Computed values

When tetragonal barium iron phosphide BaFe2P2 (space group I4/mmm) (pressurized to 5 GPa) is calculated with DFT (PBEsol), the N(E) within ~0.2 eV of E_F is 0.492 states/eV per atom.
We ran PBE+U on La3MnSnO8 (space group Cmcm) and found that its average volume per atom is 15.9 A^3/atom.
When monoclinic CoNi3Ge2Si2 (space group Pm) is calculated with SCAN, the N(E) within ~0.2 eV of E_F is 0.281 states/eV per atom.
When trigonal ScBN2 (space group P3m1) is calculated with DFT (PBEsol), the theoretical minimum direct energy gap is 2.265 eV.
We ran vdW-DF on BaPbZr2O6 (space group Pmm2) (-1.5% biaxial strain in the (001) plane) and found that its average volume per atom is 15.4 A^3/atom.
We ran SevenNet-l3i5 (machine-learned potential) on monoclinic SiCO4 (space group C2) and found that its average volume per atom is 14.0 A^3/atom.
When orthorhombic Ag3CuIn8 intermetallic (space group C222) is calculated with DFT (r2SCAN), the heat of formation is -0.03 eV/atom.
We ran DFT (PBE) on cubic Zr4CN3 (space group Pm-3m) (pressurized to 7.5 GPa) and found that its N(E) within ~0.2 eV of E_F is 0.283 states/eV per atom.